DFT results

SiH2I adsorbed on Si-terminated NiSi2(111) precovered with 5.2 CH2CHCH2 per nm², 1.15 nm² cell
functional: rev-vdW-DF2
remark: the surface itself rearranges; the layer has a lower arrangement that the search missed; the search may have missed a lower arrangement of the layer
shortest bond from adsorbate Si to surface Si: 2.34 Å
longest Si-H bond length in the adsorbate: 1.49 Å
Si–I bond distance in the adsorbate: 2.53 Å

SiH2I adsorbed on Si-terminated tetragonal MoSi2(112) precovered with 8.1 Cl per nm², 1.24 nm² cell
functional: rev-vdW-DF2
remark: the surface itself rearranges; the layer rearranges into a lower form than its reference; the layer has a lower arrangement that the search missed; may include a further rebuilding of the surface
shortest bond from adsorbate Si to surface Si: 2.41 Å
longest Si-H bond length in the adsorbate: 1.49 Å
Si–I bond distance in the adsorbate: 2.47 Å

atomic Si adsorbed on Si-terminated Mo3Si(110) precovered with 8.9 C per nm², supercell area of 1.35 nm²
functional: rev-vdW-DF2
remark: the surface itself rearranges; the layer rearranges into a higher form than its reference, and a lower one may exist; an adsorbed atom has sunk below the surface; an adsorbed state may be short-lived; may include a further rebuilding of the surface
shortest bond from adsorbate Si to surface Si: 2.29 Å
shortest Si–Mo bond length between adsorbate and surface: 2.51 Å

SiH2Cl adsorbed on Si-terminated NbSi2(10-12) precovered with 9.1 Cl per nm², 1.53 nm² cell
functional: rev-vdW-DF2
remark: the surface itself rearranges; the layer rearranges into a higher form than its reference, and a lower one may exist; an adsorbed state may be short-lived; the layer has a lower arrangement that the search missed; the search may have missed a lower arrangement of the layer; may include a further rebuilding of the surface
shortest bond from adsorbate Si to surface Si: 2.41 Å
Si–H bond distance in the adsorbate: 1.49 Å
Si–Cl bond distance in the adsorbate: 2.10 Å

SiHCH3 adsorbed on Si-terminated HfSi(210) (axes b < c < a)
functional: rev-vdW-DF2
shortest bond from adsorbate Si to surface Si: 2.42 Å
shortest Si–Hf bond length between adsorbate and surface: 2.65 Å
shortest H–Hf bond length between adsorbate and surface: 2.07 Å
C–H bond distance in the adsorbate: 1.10 Å
C–Si bond distance in the adsorbate: 1.89 Å
Si–H bond distance in the adsorbate: 1.61 Å

SiH3 on Si-terminated tetragonal WSi2(112) with 7.2 preadsorbed Si atoms/nm², supercell area of 1.24 nm²
functional: rev-vdW-DF2
remark: the surface itself rearranges
shortest bond from adsorbate Si to surface Si: 2.35 Å
longest Si-H bond length in the adsorbate: 1.50 Å

SiFI2* on Si-terminated Mo5Si3(110)
functional: rev-vdW-DF2
shortest bond from adsorbate Si to surface Si: 2.53 Å
shortest I–Mo bond length between adsorbate and surface: 2.83 Å
F–Si bond distance in the adsorbate: 1.64 Å
Si–I bond distance in the adsorbate: 2.91 Å